Computed values

F7K3Zn2 (#139) by r²SCAN -> rms displacement of K along c at 298 K 0.109 Å, root mean square atomic displacement (K, ⊥ c, 298 K) 0.126 Å, rms displacement of Zn along c at 298 K 0.087 Å, root mean square atomic displacement (Zn, ⊥ c, 298 K) 0.080 Å, rms displacement of F along c at 298 K 0.122 Å, root mean square atomic displacement (F, ⊥ c, 298 K) 0.128 Å
VB2O4 (C2/c), at 600 K by r2SCAN+U -> lattice thermal conductivity along the a axis 16 W/(m·K), κ_ph ∥ b 18 W/(m·K), κ_L along c 23 W/(m·K)
C3Sr2 (#43) by HSE06+SOC -> thermoelectric power of the undoped crystal at 900 K with density-of-states scattering 116 μV/K
CrBO3 (R-3c), at 300 K by r2SCAN+U -> lattice thermal conductivity along the a axis 51 W/(m·K), κ_ph ∥ b 51 W/(m·K), κ_L along c 46 W/(m·K)